Formula	Symmetry	System	Theory	Result
RhPt5	C2/m	+1.2% uniaxial strain along [100]	SevenNet-0 (machine-learned potential)	lowest zone-center optical phonon frequency (negative if imaginary) 48.19 cm⁻¹
CuAu-ordered copper indium sulfide	-	-1.5% (110) biaxial strain	HSE06	lowest zone-center optical phonon frequency (negative if imaginary) 66.50 cm⁻¹
hexagonal Sb2Te	P-3m1	+1.5% biaxial strain in the (10-10) plane, other dimensions held	r2SCAN+D3(BJ)	lowest zone-center optical phonon frequency (negative if imaginary) 19.66 cm⁻¹
BaFeRhP2	I-4m2	-0.5% uniaxial strain along [001]	r2SCAN	lowest zone-center optical phonon frequency (negative if imaginary) 87.47 cm⁻¹
RbSrCO3F	P-6m2	-1% biaxial strain in the (10-10) plane	r2SCAN+D3(BJ)-ATM	lowest zone-center optical phonon frequency (negative if imaginary) 92.66 cm⁻¹; average ε∞ 2.335; static refractive index n(0) averaged over directions 1.528
AgTi4	I4/mmm	on the lattice of AgAl4	r2SCAN	lowest zone-center optical phonon frequency (negative if imaginary) 107.1 cm⁻¹
Nb5Pd	Cmmm, No. 65	(010) in-plane biaxial strain of +2%, no out-of-plane cell relaxation	r2SCAN	lowest zone-center optical phonon frequency (negative if imaginary) 92.87 cm⁻¹
MnFePt2	I-4m2, No. 119	-	PBEsol	lowest zone-center optical phonon frequency (negative if imaginary) 135.7 cm⁻¹
WV2C2	R-3m, No. 166	-	r2SCAN	lowest zone-center optical phonon frequency (negative if imaginary) 163.2 cm⁻¹
LaY2NC2	P-3m1, No. 164	-2% (0001) biaxial strain	PBEsol	lowest zone-center optical phonon frequency (negative if imaginary) 107.8 cm⁻¹
MgPb3Se3Te	R3m, No. 160	in the CdPb3Se3Te lattice	r2SCAN	lowest zone-center optical phonon frequency (negative if imaginary) 35.00 cm⁻¹
RuSi4P4	P1, No. 1	-	r2SCAN	lowest zone-center optical phonon frequency (negative if imaginary) 202.4 cm⁻¹